Task: estimate the r²SCAN+rVV10 result for a film of Sn(110) on Ti3O(10-11).
Answer: W_sep 3.12 J/m^2, d_min (film–substrate) 2.70 Å and Φ(Sn) − Φ(Ti3O) 1.01 eV

Task: estimate the r²SCAN+rVV10 with HSE06 band edges result for the interface between W(110) and polar orthorhombic hafnia-type HfO2(100).
Answer: n-type Schottky barrier height 1.87 eV

Task: estimate the r²SCAN+rVV10 with HSE06 band edges result for CrO2(100)/Hf2N2S(01-11) (remark: this method failed a lab check: a barrier's change between two metals on one substrate).
Answer: n-type Schottky barrier height 1.70 eV and p-type Schottky barrier height 0.0457 eV

Q: What does r²SCAN+rVV10 give for a film of TiC(100) on ZrSiO4(110) (remark: this method failed a lab check: work of separation)?
A: The W_sep is 0.921 J/m^2.

Task: estimate the r²SCAN+rVV10 result for a film of CaPtO3(010) on La2SiO5(10-1).
Answer: W_sep 1.46 J/m^2, d_min (film–substrate) 2.23 Å and interface dipole -2.54 eV

Q: What does r²SCAN+rVV10 give for a film of AlB2(10-12) on KLaO2(0001), lattice match 2 (remark: this method failed a lab check: work of separation)?
A: The W_sep is 0.485 J/m^2.

Task: estimate the r²SCAN+rVV10 result for a film of SrAg5(0001) on Ba2TiSi2O8(100) (remark: this method failed a lab check: work of separation).
Answer: W_sep 0.775 J/m^2

Q: What does DFT-r2SCAN give for HfTa2N (P4/nmm, no. 129)?
A: The total magnetic moment per atom is 0.00 μ_B/atom.

Q: What does HSE06 + spin-orbit coupling give for the InGaSb (In fraction 0.1875)/InAlSb (In fraction 0.25) interface grown on GaSb(001)?
A: The conduction-band edge of In0.25Al0.75Sb above that of In0.1875Ga0.8125Sb is 0.532 eV, the valence-band edge of In0.1875Ga0.8125Sb above that of In0.25Al0.75Sb is 0.305 eV, the calculated band gap of In0.1875Ga0.8125Sb is 0.425 eV and the calculated band gap of In0.25Al0.75Sb is 1.26 eV.

Task: estimate the HSE06 + spin-orbit coupling result for In0.75Ga0.25P/InP on In0.75Ga0.25P(110).
Answer: conduction-band edge of InP above that of In0.75Ga0.25P -0.0204 eV, valence-band edge of In0.75Ga0.25P above that of InP -0.113 eV, calculated band gap of In0.75Ga0.25P 1.56 eV and calculated band gap of InP 1.43 eV

Task: estimate the r²SCAN+rVV10 with HSE06 band edges result for a SrF2(111)/Ge(111) stack.
Answer: valence-band edge of SrF2 above that of Ge -4.79 eV and conduction-band edge of SrF2 above that of Ge 3.61 eV

Task: estimate the DFT-r2SCAN result for NbNi on amorphous ZrO2 (remark: a learned potential made the glass).
Answer: Φm,vac (separated metal slab) 3.97 eV and ideal work of separation with unrelaxed surfaces 3.01 J/m^2

Q: What does r²SCAN+rVV10 with HSE06 band edges give for Cr2AlC(0001)/InF3(0001) (remark: this method failed a lab check: a barrier's change between two metals on one substrate)?
A: The n-type Schottky barrier height is 0.521 eV and the p-type Schottky barrier height is 5.92 eV.

Q: What does r²SCAN+rVV10 with HSE06 band edges give for P-3m1 HfS2(0001) on Fm-3m K2SnCl6(111)?
A: The valence-band edge of HfS2 above that of K2SnCl6 is 1.22 eV and the conduction-band edge of HfS2 above that of K2SnCl6 is -0.629 eV.

Task: estimate the r²SCAN+rVV10 with HSE06 band edges result for WSe2 on Mo0.5W0.5Te2.
Answer: conduction-band edge of WSe2 above that of Mo0.5W0.5Te2 0.152 eV

Q: What does DFT-r2SCAN give for Zr10Ga3Sb3 (P-62m, no. 189)?
A: The average volume per atom is 21.4 Å³/atom.

Task: estimate the DFT-r2SCAN result for ZrSi on BAs(110).
Answer: interface energy per unit area 0.966 J/m^2

Q: What does r²SCAN+rVV10 give for a film of δ-NbN(100) on CuPN2(101) (remark: this method failed a lab check: work of separation)?
A: The W_sep is 2.23 J/m^2.

Task: estimate the r²SCAN+rVV10 result for I41/amd TiO2(112) on I41/a SrMoO4(001).
Answer: W_sep 1.31 J/m^2, d_min (film–substrate) 2.19 Å and interface dipole 1.43 eV

Task: estimate the r²SCAN+rVV10 result for a film of Ge(100) on GaSb(100).
Answer: W_sep 1.37 J/m^2, d_min (film–substrate) 2.42 Å and interface dipole 0.426 eV

Task: estimate the r²SCAN+rVV10 result for the Zr(0001)–1L WSe2 interface.
Answer: work of separation without relaxation 1.98 J/m^2, interface distance d 2.04 Å, WF of the contact 4.32 eV and vacuum-level shift ΔE_vac upon sheet adsorption -0.285 eV

Task: estimate the r²SCAN+rVV10 result for I-42d AgInTe2(001) on I-42d CuGaSe2(110).
Answer: W_sep 0.463 J/m^2, d_min (film–substrate) 2.55 Å and interface dipole 0.419 eV

Q: What does r²SCAN+rVV10 with HSE06 band edges give for a Se(10-10)/InGaN2(010) [wurtzite (10-10)] stack?
A: The valence-band edge of Se above that of InGaN2 is 0.989 eV and the conduction-band edge of Se above that of InGaN2 is 0.970 eV.

Q: What does r²SCAN+rVV10 give for a film of Cr(100) on AgInTe2(001)?
A: The d_min (film–substrate) is 2.67 Å and the interface dipole is -1.57 eV.